Simulation summary

| Crystal | Symmetry | System | Method | Remark | Substitution energy E_sub [eV] |
|---|---|---|---|---|---|
| Fe2Ir9Ni | P4/mmm | palladium-on-nickel substitution (Pd_Ni), 1 in 4 | r²SCAN | doubtful | -5.50 |
| GeSb2Te4 | R3m | Se substituting for Ge, 1 in 4 | rev-vdW-DF2 | doubtful: it includes the strain energy of another functional's geometry | 0.86 |
| Mg2SiO4 | P-3m1 | manganese-on-magnesium substitution (Mn_Mg) (site 1 of 2), 1 in 12 | HSE06 | doubtful: it includes the strain energy of another functional's geometry | 1.58 |
| Ga7AlP3As5 | Cm | tellurium-on-arsenic substitution (Te_As) (site 4 of 5), 1 in 10 | MACE-MPA-0 (machine-learned potential) | - | 0.28 |
| orthorhombic Cu2GeSe3 | Imm2 | phosphorus-on-copper substitution (P_Cu), 1 in 10 | SOGGA11 | doubtful: it includes the strain energy of another functional's geometry | 2.34 |
| alpha-quartz GeO2 | P3121 | iridium-on-germanium substitution (Ir_Ge), 1 in 9 | HSE06 | doubtful | 6.04 |
| PtS | P42/m | Sn substituting for S, 1 in 16 | GGA-PBEsol | - | 2.15 |
| In3S4 | I41/amd | gallium-on-indium substitution (Ga_In) (6-fold site), 1 in 12 | GGA-PBEsol | - | 0.02 |
| keatite (SiO2) | - | palladium-on-silicon substitution (Pd_Si) (site 1 of 2), 1 in 12 | r²SCAN | - | 10.80 |
| NbS | P3m1 | palladium-on-niobium substitution (Pd_Nb), 1 in 18 | r²SCAN | - | 0.94 |
| 1T-PtSe2 | - | antimony-on-platinum substitution (Sb_Pt), 1 in 9 | rev-vdW-DF2 | - | 0.82 |
| TiTa2Mo | Immm | tungsten-on-tantalum substitution (W_Ta), 1 in 18 | GGA-PBEsol | - | -0.13 |
| L12 PdCu3 | Pm-3m | Ag substituting for Pd, 1 in 8 | r²SCAN+SOC | - | 0.65 |
| 2H-SnS2 | - | arsenic-on-sulfur substitution (As_S), 1 in 18 | LDA | doubtful: it includes the strain energy of another functional's geometry | 2.02 |
| Hf5S8 | R-3m | bromine-on-sulfur substitution (Br_S) (3-fold site), 1 in 16 | MS-PBEl | doubtful: it includes the strain energy of another functional's geometry | 0.83 |
| Ta4Nb4AsP7 | Cm | Zr substituting for Ta (site 2 of 4), 1 in 8 | WC | doubtful: it includes the strain energy of another functional's geometry | -0.42 |